Computed values

compound; symmetry; case; method; remark; result
amorphous In-Ga-Zn-O (In:Ga:Zn = 10:1:1); -; "O atom (bonded to 2 In and 1 Ga; 3.40 Å from the defect) at an O vacancy (charge +2; the missing O was bonded to 2 In and 1 Zn; nearest metals Zn at 1.7 Å, In at 2.5 Å, In at 2.6 Å, In at 3.4 Å and In at 3.5 Å)"; LAK on r2SCAN geometries; "such values missed their lab check; a learned potential made the glass"; C_Q(¹⁷O) 4.45 MHz
Y2Si2O7 (amorphous); -; one N2 molecule, at one cell's bottleneck, in a ring of 2 Y, 3 Si and 5 O atoms, centred 1.71 Å from the nearest atom of the undisturbed glass, closest contact N to O 2.18 Å; PBE0-D3(BJ) on r2SCAN+rVV10 geometries; "not checked against measurements; a learned potential made the glass"; "Ea for permeation (highest transition state on the easiest route through the glass vs. the free gas) 2.52 eV; diffusion activation energy ED (maximum along the most favourable pathway through the glass, measured from the most stable site) 2.21 eV"
SiH3CH3 on Si-terminated tetragonal MoSi2(112) in the presence of preadsorbed fluorine (16.9 × 10¹⁴ atoms/cm²); -; slab area 1.24 × 10⁻¹⁴ cm² per cell; r2SCAN+rVV10//rev-vdW-DF2; "the same calculation in rev-vdW-DF2 missed its lab check on clean surfaces; the surface itself rearranges; the layer has a lower arrangement that the search missed; may include a further rebuilding of the surface"; "binding energy to the surface (negative if bound) -0.24 eV; change in adsorption energy relative to the clean surface (positive = weaker binding) 0.07 eV"
scandium trialuminide (Al3Sc); Pm-3m; pair made of carbon in an interstitial position and a scandium vacancy; PBEsol + defect scattering theory; "not checked against measurements; probably only metastable against splitting into two defects"; specific residual resistivity (dilute limit) 21.3 μΩ cm per at.%